According to r2SCAN+rVV10 on rev-vdW-DF2 geometries, an ordered monolayer of the phosphonic acid C6H7O3P (R-PO(OH)2 → RPO3* + H2, R = phenyl) on pristine Ir(111) (3.93 molecules/nm², 2 per cell) (remark: not checked against measurements) has a bare-surface work function Φ0 of 5.65 eV.